Simulation summary

According to r²SCAN, the As-H pair (As_N–H_i) in gallium nitride (in the q = -1 charge state) has a Bader partial charge q on one gallium atom lying 0.3 Å from the defect center of 1.44 e, a Bader partial charge q on one nitrogen atom lying 2.0 Å from the defect center of -1.60 e, an avg. Bader charge (2 N sites, 2.1 Å from defect center) of -1.62 e, an avg. Bader charge (3 Ga sites, 3.1 Å from defect center) of 1.62 e, an avg. Bader charge (3 Ga sites, 3.5 Å from defect center) of 1.40 e and an avg. Bader charge (3 N sites, 3.7 Å from defect center) of -1.60 e.
At the DD-r2SCAN level, a Si self-interstitial (Si_i) in zinc-blende Si0.5Ge0.5 (ordered phase of the alloy, minimum-energy defect configuration at each q) (remark: not checked against measurements) shows a (2+/0) thermodynamic transition level above the valence band edge of 0.37 eV, a pressure coefficient of the (+2/0) transition level relative to the valence band maximum of -3 meV/GPa and a rate of change with pressure of EC − ET for the (+2/0) level of -14 meV/GPa.
At the TASK level, W on Ga's site with added H near the interface of amorphous Al2O3 on amorphous InGaZnO4 (0.5 Å into the amorphous InGaZnO4 from interface 1) (remark: one site in one model; one charge is only metastable; the glass itself may hold the carrier; the passivant doesn't stay bonded at the defect; includes a wider rearrangement of the stack; the same calculation in HSE06 missed its lab check) shows a (+4/+3) charge transition level above the a-InGaZnO4 VBM of 3.38 eV.
At the r2SCAN+rVV10//rev-vdW-DF2 level, the reaction Ir(CH2CHCH2)* + H* → Ir* + CH3CHCH2* on Si-terminated IrSi(011) (axes b < a < c) (remark: the same calculation in rev-vdW-DF2 missed its lab check; the saddle is only one stage's, and another may be higher; the barrier may be far too high, as the path may not begin at the reactant's lowest pose; DFT didn't follow the whole path) shows an E_act vs. separately adsorbed reactants of 2.10 eV.
At the r²SCAN level, As on O's site in α-quartz SiO2 in P3221 (in its lowest form at each charge) (remark: the spin is unsure; not checked against measurements) shows a (+/0) thermodynamic transition level above the valence band edge of 1.66 eV, a pressure coefficient of the (+1/0) transition level relative to the valence band maximum of 64 meV/GPa and a rate of change with pressure of EC − ET for the (+1/0) level of 29 meV/GPa.
According to r2SCAN on r2SCAN+rVV10 geometries, a C atom (bonded to H and 2 C; one of 2 alike) of intact adsorbed HfCp(NMe2)3 on clean (001) face of TiSi2 in the C54 structure (adsorbed at a surface density of 0.64 × 10¹⁴ per cm²) (remark: the thin slab distorts; the surface is metastable, as it has a lower form; partly dissociated, with a bond stretched by over 18%) has a ground-state Bader charge of C of -0.06 e, a Bader charge on C in the core-hole state, including the charge of the hole of -1.23 e, an extra electrons in the adsorbate's Bader volumes with the core hole relative to the ground state (overestimate of charge transfer) of 0.64 and an initial-state C 1s CLS range over like atoms (max − min) of 0.05 eV.
According to CCSD(T)//PBE0-D3(BJ), the gas-phase reaction SiH3(NMe2) + NH3 → SiH3(NH2) + HNMe2 (remark: not checked against measurements) has a reaction enthalpy change, ΔH_rxn (298 K) of 4.6 kJ mol⁻¹.
According to GGA-PBEsol, the band of the N-H stretch of weakly hydrogen-bonded NH bonded to two Si (mixed with the antisymmetric N-H stretch of NH2 bonded to Hf and Si; one mode per cell) at the reacting site after the step N-H* + Hf(NEtMe)4 → N-Hf(NEtMe)3* + HNEtMe on β-Si3N4(0001) surface terminated with 6.0 NH2 and 6.0 NH per nm² (in-plane cell area of 1.5 nm²) (remark: not checked against measurements; the product may have lower forms) has an IR band intensity per simulation cell (electric field along the surface normal) of 5.8 km/mol.
According to LC-ωPBE-D3(BJ)/SMD//B3LYP-D4, the reaction of H2O with GeF(GeH3)3 in water to give GeH4 and GeF(OH)(GeH3)2 (1 M in pure H2O, no dissociation, no explicit solvent waters) (remark: checked against only a few measurements) has a ΔG of reaction (25 °C) of -7.8 kJ mol⁻¹.
According to r²SCAN, SrZn5 in Pnma, orthorhombic (relaxed using the r2SCAN functional, b the shortest axis and a the longest) has a ballistic conductance per unit area across the (001) plane of 0.371 ×10¹⁵ S/m², a ballistic conductance per unit area across the (100) plane of 0.364 ×10¹⁵ S/m², a ballistic conductance per unit area across the (010) plane of 0.387 ×10¹⁵ S/m², a ballistic conductance per unit area across the (110) plane of 0.378 ×10¹⁵ S/m², a ballistic conductance per unit area across the (101) plane of 0.379 ×10¹⁵ S/m² and a ballistic conductance per unit area across the (011) plane of 0.385 ×10¹⁵ S/m².
At the ωB97M-V//ωB97X-D3(BJ) level, the process HCOOH(g) + e⁻ → O2CH(g) + H⁺(g) + 2e⁻ (parent molecule: formic acid) shows a thermochemical threshold Eth(0 K) of 18.21 eV.
At the PBE0-D3(BJ)//ωB97X-D3(BJ) level, the gas-phase dissociative electron attachment e⁻ + In(EtCp)Me2 → In(EtCp)Me⁻ (rearranged) + CH3 (remark: not checked against measurements) shows a thermochemical threshold Eth(0 K) of 0.73 eV.
According to r²SCAN, a Ga atom (neighbours O at 1.83, 1.90, 1.95 and 2.32 Å; nearest metal Zn at 2.48 Å; 1.93 Å from the defect) with the most spin in its sphere at an O vacancy (charge +1; the missing O was bonded to 1 In, 1 Ga and 2 Zn; nearest metals Ga at 1.9 Å, Zn at 2.2 Å, Zn at 2.2 Å, In at 2.4 Å and In at 3.5 Å) in a-In–Ga–Zn–O with cation ratio In:Ga:Zn = 3:2:1 (remark: a learned potential made the glass; it may ionize in a larger cell; this form is never the stable one in HSE06) has a site-projected s spin magnetisation (PAW sphere) of 0.063 electrons, a p-orbital spin population in the atom's PAW sphere of 0.079 electrons and a d-orbital spin population in the atom's PAW sphere of 0.016 electrons.
According to HSE06-D3(BJ)//r2SCAN+rVV10, the reaction O-H* + Ru(tmm)(CO)3 → O-Ru(CO)3(tmm·H)* (Ru(tmm)(CO)3 = tricarbonyl(trimethylenemethane)ruthenium) at a full inhibitor layer of butanethiol (bound by BuSH + OH* → C4H9S* + H2O; 3.1 per nm²) on a-Ta2O5 slab with 4.7 surface OH per nm² (A = 1.27 nm² per cell) (remark: not checked against measurements; one patch of a glass that a learned potential made; the slab has a lower form) has a transition-state energy relative to the separated reactants of 0.99 eV, a ΔE‡ (from the adsorbed state) of 1.67 eV, a transition-state energy difference between the inhibited and uninhibited surfaces (inhibited − uninhibited, each at its best site) of 0.85 eV and a ΔE, separated reactants → adsorbed products of -0.54 eV.
At the one-shot HSE06 on r2SCAN+rVV10 orbitals and geometries level, a freestanding (110)-oriented tetragonal HfO2 (P42/nmc) thin film with a thickness of 6 cation layers (Miller indices based on a 3.6 × 3.6 × 5.2 Å unit cell, each surface carrying 1 extra O in peroxide form per 26 Å² cell) (remark: not checked against measurements; it may have no barrier to the lower form; only metastable; the k-mesh can miss a band edge) shows a VBM depth below the mean vacuum level of the two faces of 8.31 eV, a mean of the top- and bottom-surface EAs of 2.50 eV and a calculated E_gap (counting any surface states) of 5.82 eV.
At the ωB97M-V/C-PCM//B3LYP-D4 level, Si–O bond cleavage in Si(OSiH3)3-OH (a cluster model of SiO2) by HF together with H3O⁺ in aqueous solution (associative reaction path, 1 M etchant as a preformed complex, 3 added explicit waters) (remark: this method missed its lab check; in ωB97M-V/SMD it lies below a neighboring minimum, so is no barrier from that side) shows a TS2 free energy referenced to the free reactants (H-transfer step, T = 25 °C) of 48.8 kJ mol⁻¹.
At the r²SCAN level, an isolated [100] wire in vacuum, 1.02 nm in diameter, of niobium arsenide in I41md, tetragonal (wire stoichiometry Nb8As8, 16 atoms in the 1D unit cell) (remark: partly reconstructed from the ideal cut; magnetic here, unlike the bulk, perhaps spuriously) shows a N(EF) of 0.388 states/(eV atom).
At the GGA-PBEsol level, P42/nmc tetragonal ZrO2, Sr on 3.12% of cation sites, compensating O vacancies on 1.56% of O sites (Zr31SrO63 SQS supercell, one configuration, matched to the polar phase's (001) plane at -2% biaxial strain, own lowest-energy orientation) (remark: the same calculation in r2SCAN+rVV10 missed its lab check) shows a mean static dielectric constant at fixed strain of 51.0, a static εr normal to the film (constant strain, C4 axis along the film normal) of 22.2, a lowest eigenvalue of the clamped static dielectric tensor of 22.1, an intermediate principal static dielectric constant at constant strain of 57.5 and a highest principal static k value at fixed strain of 73.3.
According to HSE06 on r2SCAN geometries, a Zn atom (bonded to 4 O; 3.09 Å from the defect) at interstitial H (charge +1; as a hydroxyl; nearest metals Ga at 2.5 Å, Zn at 2.6 Å, Zn at 2.7 Å, In at 2.7 Å and Zn at 3.1 Å) in amorphous InGaZnO4 (remark: such values missed their lab check; a learned potential made the glass) has a ⁶⁷Zn NQCC (C_Q) of 17.4 MHz.
At the r2SCAN+rVV10//rev-vdW-DF2 level, AlH(CH3) adsorbed on (110)-oriented, Al/Ni-terminated NiAl after prior adsorption of 8.5 CO per nm² (in-plane cell area 0.94 nm²) (remark: the same calculation in rev-vdW-DF2 missed its lab check on clean surfaces; the layer rearranges into a higher form than its reference, and a lower one may exist; it binds differently on the clean surface) shows a change in adsorption energy relative to the clean surface (positive = weaker binding) of 0.89 eV.
According to ωB97M-V/SMD//B3LYP-D4, the aqueous cleavage of the Ti-N bond of Ti(OH)3-NHTi(OH)3 (a cluster model of the oxidised surface of a nitride of Ti) by HF2⁻ with NH4⁺ (1 M pre-complexed etchant, +3 explicit H2O, new metal-ligand bond forms first) (remark: this method missed its lab check; includes the metal's uptake of water; the metal may hold too few waters; forms with a further bridge, which can be much lower, were left out) has a Gibbs free energy of association of the separated reactants into the reactant complex at 25 °C of -5.1 kJ mol⁻¹, a ΔG_TS1 referenced to the separate reactants (Ti–F bond making and H transfer, T = 25 °C) of 3.7 kJ mol⁻¹, a Gibbs free energy of the first intermediate (bond intact, new non-water ligand on the metal) relative to the separated reactants at 25 °C of -58.4 kJ mol⁻¹, a Gibbs free energy of TS2 (Ti–F bond formation) relative to the separated reactants at 25 °C of -30.1 kJ mol⁻¹, a ΔG(separated reactants → Int2) at 25 °C, with the bond still intact and a new ligand other than water on the metal of -79.3 kJ mol⁻¹ and a Gibbs free energy of TS3 (Ti-N bond cleavage) relative to the separated reactants at 25 °C of -50.9 kJ mol⁻¹.
At the r²SCAN level, the N-H pair (N_O–H_i) in c-indium oxide (in the q = 0 charge state) (remark: such values missed their lab check, which had only other elements) shows an initial-state In 3d core-level binding-energy shift relative to the perfect crystal, averaged over 2 atoms 2.2 Å from the defect center of -0.04 eV, an In 3d binding energy shift relative to defect-free bulk in the initial-state approximation (single atom 2.3 Å from the defect centre) of -0.13 eV, an In 3d binding energy shift relative to defect-free bulk in the initial-state approximation (single atom 3.0 Å from the defect centre) of 0.26 eV, an In 3d binding energy shift relative to defect-free bulk in the initial-state approximation (single atom 3.3 Å from the defect centre) of -0.04 eV and an initial-state In 3d core-level binding-energy shift relative to the perfect crystal, averaged over 2 atoms 3.4 Å from the defect center of 0.01 eV.
According to DD-RSH-CAM, O incorporated on the Sb sublattice (O_Sb) in gallium antimonide has a nearest-neighbour distance dNN of O (neighbour: Ga), charge +1 of 2.00 Å, an off-center displacement of O (charge state +1) of 0.59 Å, a nearest-neighbour distance dNN of O (neighbour: Ga), charge -1 of 1.97 Å, an off-center displacement of O (charge state -1) of 0.72 Å, a nearest-neighbour distance dNN of O (neighbour: Ga), charge -3 of 1.90 Å and an off-center displacement of O (charge state -3) of 1.08 Å.
According to r²SCAN, a Zn atom (bonded to 4 O; to 5 O without the defect; 3.31 Å from the defect) at an O vacancy (charge +2; the missing O was bonded to 1 In, 1 Ga and 2 Zn; nearest metals Ga at 2.0 Å, Zn at 2.1 Å, Zn at 2.6 Å, In at 2.7 Å and Zn at 3.2 Å) in amorphous In-Ga-Zn oxide (In:Ga:Zn = 1:1:4) (remark: not checked against measurements; a learned potential made the glass; includes a lasting rearrangement of the glass; without the cell's charged background, about 0.2 eV higher per unit of positive charge; with the core hole its sign may differ) has an initial-state Zn 1s core-level binding energy shift relative to the Zn average in the defect-free film of 0.07 eV and an initial-state Zn 1s core-level shift (CLS) from the same atom's binding energy in the pristine structure of 0.19 eV.
According to r2SCAN + Boltzmann transport with a constant relaxation time, GaMg3Ni2 in Fd-3m, cubic (at the r2SCAN equilibrium geometry) (remark: this method missed its lab check on Hall coefficients for a constant mean free path) has a 295 K ordinary Hall coeff. (low field, − for electrons, + for holes) of -0.130 ×10⁻¹⁰ m³/C.
According to ωB97X-D3(BJ), gaseous GeCl(OH)⁺ (doublet, cation of: chloro(hydroxo)germanium) has a harmonic vibrational wavenumber (mode 1 of 6, in increasing order) of 183 cm⁻¹, a harmonic vibrational wavenumber (mode 2 of 6, in increasing order) of 394 cm⁻¹, a harmonic vibrational wavenumber (mode 3 of 6, in increasing order) of 476 cm⁻¹, a harmonic vibrational wavenumber (mode 4 of 6, in increasing order) of 760 cm⁻¹, a harmonic vibrational wavenumber (mode 5 of 6, in increasing order) of 843 cm⁻¹ and a harmonic vibrational wavenumber (mode 6 of 6, in increasing order) of 3776 cm⁻¹.
According to B3LYP-D4/C-PCM with 12 explicit outer waters, [Au(H2O)2]+ (solvent: water) (linearly coordinated, singlet spin state) has a mean bond length ⟨Au–Ow⟩ of 2.048 Å, a ⟨nHB⟩ donated to outer-shell waters of 4 and an average number of hydrogen bonds accepted from outer-sphere water molecules of 0.3.
According to ωB97M(2)//PBE0-D3(BJ), gaseous [FeBr2]2 (remark: a ground state's spin is unsure) has an energy of the nonet relative to the singlet of 11.4 kJ/mol.
According to GGA-PBEsol, monoclinic (P21/c) Hf0.5Zr0.5O2 (clamped to the polar phase's (001) plane at -3% biaxial strain, in its own lowest orientation, one quasi-random Hf16Zr16O64 cell) (remark: not checked against measurements) has a mean static dielectric constant at fixed strain of 18.2, a static relative permittivity perpendicular to the film plane, strain held fixed, long axis along the normal and twofold axis lying in the plane of 15.5, a mean optical dielectric constant of 5.18, a lowest eigenvalue of the clamped static dielectric tensor of 15.3, an intermediate principal static dielectric constant at constant strain of 19.0 and a highest principal static k value at fixed strain of 20.3.
At the ωB97M-V/SMD//B3LYP-D4 with no outer waters level, the aqueous species ZrCl3(OH)2(H2O)⁻ (geometry: octahedral, multiplicity: 1) shows a HOMO energy of -9.626 eV, a LUMO energy (may be a diffuse state) of 0.581 eV, an implicit-solvent free energy of solvation of -260.1 kJ mol⁻¹ and a μ (center-of-mass origin) of 5.88 D.
According to r2SCAN+rVV10, Hf0.5Zr0.5O2:Y,P (9.38 and 9.38 cat%, respectively) in the monoclinic P21/c phase (fully relaxed Hf13Zr13Y3P3O64 supercell, one special quasi-random structure) (remark: a more distorted form of the stress-free monoclinic phase is lower) has an average dynamical charge of Y, Born (transverse) of 3.93 e, an average dynamical charge of Hf, Born (transverse) of 5.08 e, an average dynamical charge of Zr, Born (transverse) of 5.23 e, an average dynamical charge of P, Born (transverse) of 4.54 e and an average dynamical charge of O, Born (transverse) of -2.49 e.
At the harmonic transition-state theory on RPBE//rev-vdW-DF2 level, the reaction Al(CH3CH(CH2)CH3)(N(CH3)2)* → Al(CH3CH(CH2)CH3)* + N(CH3)2* on Al-terminated Al3Ta(110) shows a log10(kf/s⁻¹) at 200 °C of 3.8, a log10(kf/s⁻¹) at 300 °C of 5.5, a log10(kf/s⁻¹) at 400 °C of 6.7 and a log10 of the reverse rate coefficient in s⁻¹ per surface site at 300 °C, for unit coverages of the reacting species of 8.7.